A nanosheet of In1 S1 was studied in DFT-PBEsol (remark: without LO-TO splitting), where its maximum zone-center phonon frequency (no LO-TO splitting) equals 291 cm⁻¹.
Bi2 Co2 Ti1 Zr1 in P-4m2, tetragonal (lattice fixed to that of ZrTiCo2Sb2) was studied in DFT-PBEsol (remark: without LO-TO splitting), where its maximum zone-center phonon frequency (no LO-TO splitting) equals 276 cm⁻¹.